{"compound": "calcium monoaluminate-II", "method": "diffusion Monte Carlo on cohesion (with LDA's fixed nodes, against r²SCAN)", "DMC correction to E_coh [eV atom⁻¹]": -0.04}
{"compound": "ThAlSi2", "space_group": "P-3m1, No. 164", "method": "r2SCAN", "magnetic moment [μB per atom]": 0.0}
{"compound": "CaMnSe2", "space_group": "R-3m, No. 166", "method": "r²SCAN+rVV10", "calculated band gap [eV]": 1.8}
{"compound": "Ag2CdSiSe4", "space_group": "I-42m, No. 121", "method": "HSE06", "calculated band gap [eV]": 1.4}
{"compound": "SmHO", "space_group": "F-43m", "method": "r2SCAN", "remark": "4f levels left out", "calculated band gap [eV]": 3.9}
{"compound": "BaCdS2", "space_group": "Pmc21", "method": "r²SCAN+rVV10", "E_f [eV atom⁻¹]": -1.6}
{"compound": "V4Mn3Os", "space_group": "Pmmm, No. 47", "system": "(111) surface", "method": "r2SCAN", "specific surface energy [J/m^2]": 2.6}
{"compound": "Li8MnO6", "space_group": "R-3", "method": "G₀W₀@HSE06", "minimum spin-conserving direct band gap (HSE06+G0W0) [eV]": 5.44, "exchange splitting of the conduction band minimum from G0W0 on top of HSE06 [eV]": 0.00, "QP energy gap Eg from HSE06-based G0W0 [eV]": 5.25, "valence band edge spin splitting (HSE06+G0W0) [eV]": 0.00}
{"compound": "ZrTi2", "space_group": "P6/mmm, No. 191", "system": "(11-20) surface", "method": "r2SCAN", "specific surface energy [J/m^2]": 1.9}
{"compound": "CdSiAsP", "space_group": "I212121, No. 24", "method": "DD-RSH-CAM with spin-orbit coupling", "calculated minimum direct energy gap less the fundamental gap with the dielectric-dependent range-separated hybrid DD-RSH-CAM [eV]": 0.00}
{"compound": "SrZn2P2", "space_group": "P-3m1, No. 164", "method": "r2SCAN", "compression modulus [GPa]": 70}
{"compound": "Ti4TaN4", "space_group": "I4/m, No. 87", "method": "r2SCAN", "calculated band gap [eV]": 0.0}